First-principles data

Within DFT-r2SCAN, Ga3Ni5Sn2 in No. 63 is found to have an electrons per atom (filled shells, Ni 3d) of 8.9, a band centre from the Fermi level (filled shells, Ni 3d) of -2.06 eV, an electrons per atom (filled shells, Ga 4s) of 1.2, a band centre from the Fermi level (filled shells, Ga 4s) of -6.98 eV, an electrons per atom (filled shells, Ga 4p) of 2.3 and a band centre from the Fermi level (filled shells, Ga 4p) of -4.16 eV.

C16H13BBrNO2 in P21 was studied in r2SCAN+rVV10, where its electrons per atom (filled shells, O 2p) equals 4.6, its band centre from the valence band top (filled shells, O 2p) equals -4.21 eV, its electrons per atom (filled shells, N 2p) equals 3.6, its band centre from the valence band top (filled shells, N 2p) equals -2.93 eV, its electrons per atom (filled shells, Br 4p) equals 5.0 and its band centre from the valence band top (filled shells, Br 4p) equals -2.28 eV.

C6H8N6O4 in No. 2 was studied in r2SCAN+rVV10, where its electrons per atom (filled shells, N 2p) equals 3.2 and its band centre from the valence band top (filled shells, N 2p) equals -5.81 eV.

GaIn3Sc12 in No. 123 was studied in DFT-r2SCAN, where its electrons per atom (filled shells, Ga 4s) equals 1.3, its band centre from the Fermi level (filled shells, Ga 4s) equals -6.34 eV, its electrons per atom (filled shells, Ga 4p) equals 2.9 and its band centre from the Fermi level (filled shells, Ga 4p) equals -1.88 eV.

Within DFT-r2SCAN, Ti3MnC2As2 in P3m1 is found to have an electrons per atom (filled shells, Ti 3d) of 2.9, a band centre from the Fermi level (filled shells, Ti 3d) of -2.70 eV, an electrons per atom (filled shells, Mn 3d) of 5.7, a band centre from the Fermi level (filled shells, Mn 3d) of -2.87 eV, an electrons per atom (filled shells, C 2p) of 3.4 and a band centre from the Fermi level (filled shells, C 2p) of -3.65 eV.

La2Sb4Sn in No. 115 was studied in r2SCAN+rVV10, where its electrons per atom (filled shells, La 5d) equals 2.2, its band centre from the Fermi level (filled shells, La 5d) equals -2.73 eV, its electrons per atom (filled shells, La 4f) equals 0.2, its band centre from the Fermi level (filled shells, La 4f) equals -1.79 eV, its electrons per atom (filled shells, Sn 5s) equals 1.7 and its band centre from the Fermi level (filled shells, Sn 5s) equals -7.13 eV.

K2PaUTe4 in P2/m was studied in r2SCAN+rVV10, where its electrons per atom (filled shells, K 3p) equals 6.0, its band centre from the Fermi level (filled shells, K 3p) equals -15.23 eV, its electrons per atom (filled shells, Pa 6d) equals 2.5, its electrons per atom (filled shells, Pa 5f) equals 1.9, its band centre from the Fermi level (filled shells, Pa 5f) equals -0.78 eV and its electrons per atom (filled shells, U 6d) equals 2.2.

Within r2SCAN+rVV10, Ag2Bi2K3Rb in No. 6 is found to have an electrons per atom (filled shells, Bi 6s) of 1.8, a band centre from the valence band top (filled shells, Bi 6s) of -9.73 eV, an electrons per atom (filled shells, Bi 6p) of 4.5 and a band centre from the valence band top (filled shells, Bi 6p) of -0.84 eV.